Simulation summary

Crystal & Symmetry & Case & Method & Remark & Result \\
\hline
S at an asymmetric GB (Σ75, 52.2°, (3 -4 0)/(2 -11 10)) in RuAl (CsCl prototype) & - & lowest-energy solute arrangement identified, 3.0 per nm² & r²SCAN + Landauer transport & this method missed its lab check on pure metals' clean boundaries; the solute changed the boundary's structure & solute-induced increase in specific grain boundary resistance 0.323 fΩ m²; specific resistance 1.66 fΩ m²; R̄ (incident from (3 -4 0) grain) 69.3 %; R̄ (incident from (2 -11 10) grain) 69.4 %; Landauer conductance per unit area 0.4168 ×10¹⁵ S/m² \\
wurtzite Al0.75Sc0.25N with 16.7% La on the cation sublattice & - & (0001) film, -2% biaxial strain, one Al28Sc12La8N48 SQS, single-domain & r2SCAN & not checked against measurements & elastic constant C11 225 GPa; elastic constant C12 135 GPa; elastic constant C13 114 GPa; elastic constant C33 246 GPa; elastic constant C44 55 GPa \\
monoclinic hafnium oxide & - & migration of the Ag interstitial, path: the lowest for long-range travel within one plane, charge +2 & HSE06 & a rival form or path lies close; not checked against measurements & migration volume ΔV_m = ∂E_m/∂P 5.6 Å3 \\
RhH(PF3)4(ads) → RhH(PF3)3(ads) + PF3(ads) on P-covered Rh(111), initial P coverage 5.1 atoms nm⁻² & - & 1.57 nm² of surface per periodic cell & optB88-vdW//rev-vdW-DF2 & the same calculation in rev-vdW-DF2 missed its lab check on clean surfaces' barriers & activation barrier relative to the adsorbed reactant 0.87 eV; E_a,app (from the gas-phase reactant) 0.09 eV \\
dissociative electron attachment to gas-phase TaF3Cl2 yielding TaF2Cl2⁻ + F & - & - & B2GP-PLYP-D3(BJ)//ωB97X-D3(BJ) & not checked against measurements & 0 K thermochemical limit for the reaction 3.79 eV \\
aqueous conversion of [La(C2H6O7P2)(H2O)6]⁺ (square antiprismatic, singlet, ligand bound by 2 phosphoryl O, protonated at alcohol O and phosphoryl O ×2) to [La(C2H6O7P2)(H2O)5]⁺ (dodecahedral, singlet, ligand bound by 1 alcohol OH and 2 phosphoryl O, protonated at coordinated alcohol O and phosphoryl O ×2) & - & balanced by liquid water; ligand, in any protonation state: 1-hydroxyethane-1,1-diphosphonate & r²SCAN-D4/SMD//B3LYP-D4 with no outer waters & not checked against measurements & ΔG°(25 °C) 9.8 kJ mol⁻¹ \\
clean GaN(0001) with a 2×2 Ga-adatom reconstruction & - & neutral O atom on N's site, cell cross-section 1.05 nm² parallel to the surface & r²SCAN+rVV10 & this method missed its lab check; may include the trapping of the dopant's carrier; the polar slab has an unscreened field & segregation energy from the sixth atomic layer to the second atomic layer, negative if favourable -1.53 eV; segregation energy from the sixth to the fourth atomic layer, negative if favourable -0.26 eV \\
SiOCH model surface of methylated a-SiO2 (2.8 Si-CH3/nm², 1.4 OH/nm²) & - & reaction [C2H3O2]* + Hf(NMe2)4 → NMe2* + [C2H3O2]Hf(NMe2)3 (Hf(NMe2)4 = tetrakis(dimethylamido)hafnium) at a full inhibitor layer of acetic acid (bound by AcOH + OH* → C2H3O2* + H2O; 0.7 per nm²), 1.45 nm² periodic slab, gas held at 10 Pa & transition-state theory on HSE06-D3(BJ)//r²SCAN+rVV10 & not checked against measurements; a higher saddle may lie on the way; an unconfirmed saddle; one patch of a glass that a learned potential made; the slab may have a lower form; with estimated vibrations & log k (base 10, k in s⁻¹) for the surface reaction from the adsorbed state at 250 °C -2.7 \\
a 5-atom Pd cluster on Co(0001) & - & lowest form found, unreacted with the surface & RPBE & the same calculation in r2SCAN+rVV10 missed its lab check; a larger cell may hold a lower, longer shape & E_b = [n E_adatom/slab − E_cluster/slab − (n − 1) E_slab]/n 0.21 eV; detachment energy of one atom to an isolated adatom 0.39 eV; E_bind per atom, free-atom reference (positive = stable) 3.05 eV; energy required to break up into separate 3- and 2-atom clusters on the surface 0.35 eV \\
tetragonal ZrSiO4 (zirconium silicate) & I4_1/amd, #141 & Gd_Si center & DD-RSH-CAM & - & shortest Gd–O separation, defect charge +3 2.02 Å; off-center displacement of Gd (charge state +3) 1.53 Å; shortest Gd–O separation, defect charge +2 2.06 Å; off-center displacement of Gd (charge state +2) 1.38 Å; shortest Gd–O separation, defect charge +1 2.04 Å; off-center displacement of Gd (charge state +1) 0.67 Å \\
CH3N(C)CH2 adsorbed on the Ir(111) surface & - & - & r²SCAN+rVV10//rev-vdW-DF2 & the same calculation in rev-vdW-DF2 missed its lab check & ΔE_form with CH4, NH3 and H2 gases as the energy reference 2.79 eV \\
gaseous RuH(CH3O)(PhEt) & - & PhEt: ethylbenzene & ωB97X-D3(BJ) & - & dipole moment 3.32 D \\
silicon-I & - & Be_Si center, atoms exchanged with reservoirs of the pure elements & r²SCAN with HSE06 band edges & not checked against measurements & ΔH_f (E_F = E_VBM + E_g/2) 2.04 eV; energetically most favorable charge state, Fermi level halfway between VBM and CBM -2 e \\
isolated C⁰–Cl⁰ atom pair & - & state: lowest found, energy reference: free atoms & scalar-relativistic ωB97M-V & not checked against measurements & potential energy of interaction with the atoms 0.1 Å apart 7738.3 eV; potential energy of interaction with the atoms 0.125 Å apart 5445.9 eV; potential energy of interaction with the atoms 0.15 Å apart 4038.4 eV; potential energy of interaction with the atoms 0.2 Å apart 2449.3 eV; potential energy of interaction with the atoms 0.25 Å apart 1585.5 eV; potential energy of interaction with the atoms 0.3 Å apart 1062.6 eV \\
the reaction SiF2I* → SiF2* + I* on Si-terminated C49-TiSi2(021) (axes a < c < b) & - & - & RPBE//rev-vdW-DF2 & not checked against measurements; a pose with a barely broken bond is lower & ΔE_rxn (species adsorbed separately) -0.54 eV \\
a-InGaZnO4 (low density, 4.75 g/cc) & - & In atom (bonded to 5 O and 1 H; to 6 O without the defect; 2.12 Å from the defect) at an O vacancy holding one H (charge +1; as H on metal; the missing O was bonded to 3 In; nearest metals In at 1.9 Å, In at 2.1 Å, In at 2.1 Å, Zn at 3.2 Å and Zn at 3.4 Å) & HSE06 on r²SCAN geometries & such values missed their lab check, which had only other elements; a learned potential made the glass & ¹¹⁵In NQCC (C_Q) -258 MHz \\
AuAl & P21/m & Al on Au's site paired with one Au vacancy, cell with β = 92° & r²SCAN + transition-state theory with r²SCAN vibrations & this method missed its lab check on diffusion in compounds; a lower path may exist & log10 of the defect diffusion coefficient along the b axis in cm²/s at 300 °C -10.2 \\
Re adatom on free-standing 1L 1H-TaS2 with one V_Ta point defect & - & - & RPBE on rev-vdW-DF2 geometries & the same calculation in r2SCAN+rVV10 missed its lab check; the top is a crossing of two electronic states & energy change from an adatom on the pristine sheet to the transition state for crossing the sheet -0.80 eV \\
a-In-Zn-O (cation ratio In:Zn = 1:2) & - & O atom (neighbours Zn at 1.97 Å (which has 4 O), Zn at 1.98 Å (4 O), Zn at 2.00 Å (4 O), Zn at 2.02 Å (4 O)), undefected host, quenched structure no. 1 & HSE06 ΔSCF on r²SCAN geometries & not checked against measurements; a learned potential made the glass & E_B(O 1s) − ⟨E_B(O 1s, defect-free film)⟩ 0.49 eV \\
a-Ga-Zn-O (cation ratio Ga:Zn = 1:1) & - & O atom (neighbours Ga at 1.93 Å (which has 4 O), Ga at 1.97 Å (5 O), Zn at 2.04 Å (5 O), Zn at 2.04 Å (4 O); 2.94 Å from the defect) at an O vacancy holding one H (charge +1; as H on metal; the missing O was bonded to 2 Ga and 2 Zn; nearest metals Zn at 1.8 Å, Zn at 2.0 Å, Ga at 2.5 Å, Zn at 3.0 Å and Ga at 3.0 Å) & HSE06 ΔSCF on r²SCAN geometries & not checked against measurements; a learned potential made the glass; without the cell's charged background, about 0.2 eV higher per unit of positive charge & E_B(O 1s) − ⟨E_B(O 1s, defect-free film)⟩ 0.33 eV \\
gaseous Ru(dmbd) & - & name: (2,3-dimethylbutadiene)ruthenium & ωB97X-D3(BJ) & - & shortest centre–ligand Ru–C bond distance 2.041 Å; longest Ru–C distance from the central atom to a ligand 2.054 Å \\
monoclinic P21/c Hf0.5Zr0.5O2 with 3.12% cation-site Ba doping and 1.56% of O sites vacant for charge compensation & - & +1% biaxial strain relative to the polar phase's (001) plane, lowest-energy orientation for this phase, one Zr16Hf15BaO63 SQS cell & r²SCAN+rVV10 & - & average Bader charge per Ba atom 1.54 e; average Bader charge per Hf atom 2.72 e; average Bader charge per Zr atom 2.68 e; average Bader charge per O atom -1.35 e \\
amorphous phase of In-Ga-Zn-O with 2:1:1 cation stoichiometry & - & In atom (bonded to 6 O; to 5 O without the defect; 3.64 Å from the defect) at interstitial H (charge -1; as H on metal; nearest metals Ga at 1.6 Å, Zn at 2.4 Å, In at 2.7 Å, In at 3.3 Å and In at 3.3 Å) & HSE06 on r²SCAN geometries & such values missed their lab check, which had only other elements; a learned potential made the glass; usually not the lowest form at this charge; the sign means little, as η is near 1 & ¹¹⁵In NQCC (C_Q) 214 MHz \\
the gas-phase dissociation AgCl(NH3) → Ag(NH3) + Cl & - & - & ωB97M-V//ωB97X-D3(BJ) & not checked against measurements & bond dissociation energy at 0 K 4.28 eV \\
unimolecular decomposition of CrCl3(g) to CrCl2(g) and Cl(g) & - & - & r²SCAN-D4//ωB97X-D3(BJ) & not checked against measurements & bond dissociation energy at 0 K 3.29 eV \\
W(110) at a terrace loading of 8.0 F/nm² & - & etch step *WOF2 + *F → WOF3(g) (the W is an adatom, and takes F from the terrace), simulation cell with a 1.13 nm² cross-section parallel to the surface & rev-vdW-DF2//r²SCAN+rVV10 & not checked against measurements & reaction energy excluding product desorption -0.11 eV \\
interstitial O atom at the 3C-SiC(111)/tetragonal WSi2(110) coincidence interface with Si termination on the SiC side & - & interfacial solute density of one atom per 0.71 nm², 4:9 surface cells in coincidence at 0.2°, SiC side strained by -1.7% and -2.5% & RPBE & the same calculation in r2SCAN missed its lab check; an idealized interface, with no sites tried inside the SiC; includes a transfer of charge that parted faces wouldn't have & solute-induced change in the work of separation per solute atom in the Rice-Wang model, solute on the SiC side after fracture (negative = embrittling) -1.26 eV \\
gas-phase dissociative ionization e⁻ + cyclohexanone → C6H9O⁺ (SMILES O=C1[CH]CCCC1) (rearranged) + H + 2 e⁻ & - & - & B2GP-PLYP-D3(BJ)//ωB97X-D3(BJ) & this method's mean absolute error is over its lab check's limit & 0 K thermochemical limit for the reaction 11.24 eV \\
O2 interstitial in amorphous In2O3 & - & site by a void, relaxed structure for q = 0: triplet O2, r(O–In) = 2.62 Å at one end, no O–metal bond at the other & HISS & a learned potential made the glass; not checked against measurements, and a related check on crystals missed; one site in one model & E_CBM - E(0/-2) 0.75 eV; E_CBM - E(0/-1) 0.42 eV; E_CBM - E(-1/-2) 1.09 eV \\
amorphous Al2O3 with 7.2 OH per nm² & - & reaction [C4H12NSi]* + Mo(cht)(CO)3 → [C4H12NSi]Mo(cht)(CO)2* + CO (Mo(cht)(CO)3 = tricarbonyl(cycloheptatriene)molybdenum) at a full inhibitor layer of bis(dimethylamino)dimethylsilane (bound by SiMe2(NMe2)2 + H* → SiC4H12N* + C2H7N; 1.8 per nm²), less one molecule per cell,, 1.11 nm² cell, gas at 10 Pa & transition-state theory on optB88-vdW//r²SCAN+rVV10 & not checked against measurements; from a constrained structure, not a true saddle; one patch of a glass that a learned potential made; the constraint may raise the top; the slab has a lower form; with estimated vibrations & log10 of the net rate per site in s⁻¹ at 150 °C, ignoring competing reactions -10.0; log10 of the net rate per site in s⁻¹ at 250 °C, ignoring competing reactions -8.4; log10 of the net rate per site in s⁻¹ at 350 °C, ignoring competing reactions -7.4 \\
Li/Zr co-substituted GaN in the layered hexagonal phase, kept flat, with cation-site fractions of 2.08% and 4.17%, respectively & - & fully relaxed Ga45Zr2LiN48 supercell, one special quasi-random structure & HSE06 on r²SCAN+rVV10 geometries & not checked against measurements & energy referenced to the wurtzite polymorph 411.4 meV per formula unit \\
gaseous ReOCl3 & - & name: trichlorooxorhenium & PBE0-D3(BJ)//ωB97X-D3(BJ) & the singlet is spin-contaminated, so the true gap is probably about twice this & E_el(S = 0) − E_el(S = 1) 0.25 eV \\